First-principles data

r2SCAN meta-GGA predicts that Si replacing Ga paired with Zn replacing Ga in zinc-blende GaP (space group F-43m) (charge 0, atom: P with 1 Si at 2.26 Å, 2 Ga at 2.38 Å and 1 Zn at 2.39 Å, 2.3 Å from the defect) has a ground-state q_Bader(P) of -1.06 e and a defect-induced change in the Bader charge on phosphorus of -0.26 e.